* YAlO₃ (space group R-3c, No. 167): r2SCAN meta-GGA formation enthalpy -3.61 eV/atom [experiment: YAlO3 (perovskite, Pnma): formation enthalpy -1813.4 kJ/mol (298 K)]
* Na₂NiF₆ (space group P321, No. 150): r2SCAN meta-GGA formation enthalpy -2.40 eV/atom
* TlSbS₂ (space group R-3m, No. 166): optB86b-vdW formation enthalpy -0.37 eV/atom
* Sr₃SnS₄ (space group Pm-3m, No. 221): r²SCAN+rVV10 formation enthalpy -1.98 eV/atom